| compound | case | functional | remark | intrinsic-atomic-orbital (IAO) charge of Al (ground state) [e] |
|---|---|---|---|---|
| Si3N4 on the polar faces of Al0.25Ga0.75N | Al atom (bonded to 3 N at 1.81 to 1.82 Å; 2.4 Å from the defect's centre; 5.7 Å into the Al0.25Ga0.75N from the interface at the metal face (0001) of Al0.25Ga0.75N) at an N vacancy (charge +3; 5.8 Å into the Al0.25Ga0.75N from the interface at the N face (000-1) of Al0.25Ga0.75N) in a stack | HSE06 hybrid DFT | one small model of the interface | 1.12 |
| Al₂O₃/GaN(0001) interface | Al atom (bonded to 4 O at 1.73 to 1.82 Å; 4.1 Å from the defect's centre; 4.6 Å into the amorphous Al2O3 from the interface at the Ga face (0001) of GaN) at interstitial H (charge -1; 3.3 Å into the amorphous Al2O3 from the interface at the Ga face (0001) of GaN) in a stack | HSE06 hybrid DFT | one small model of the interface; the glass has partly ordered; includes a wider rearrangement of the stack | 1.36 |
| amorphous HfO2 on amorphous In2O3 | added Al atom (bonded to 4 O at 1.75 to 1.82 Å; 3.3 Å into the amorphous In2O3 from the interface) at Al on In's site with added H (charge +3; 4.1 Å into the amorphous In2O3 from the interface) in a stack | HSE06 hybrid DFT | one small model of the interface; includes a wider rearrangement of the stack | 1.27 |
| HfO2/SiO2 on Si(001) | added Al atom (bonded to 1 O at 1.70 Å and 2 Si at 2.38 Å; 0.7 Å into the Si from the Si/SiO2 interface at the channel's upper face) at a Si dangling bond (backed by two Si and one O) with Al in place of the Si (charge 0; 0.7 Å into the Si from the Si/SiO2 interface at the channel's upper face) in a stack | HSE06 hybrid DFT | one small model of the interface | 0.72 |
| bilayer of a-Al₂O₃ on top of a-SiO₂ | Al atom (bonded to 4 O at 1.68 to 1.82 Å; 2.3 Å from the defect's centre; 1.1 Å into the amorphous Al2O3 from the interface) at an O vacancy with added H (charge +3; 0.6 Å into the amorphous Al2O3 from the interface) in a stack | HSE06 hybrid DFT | one small model of the interface; includes a wider rearrangement of the stack; atoms move off their sites; the passivant doesn't stay bonded at the defect | 1.39 |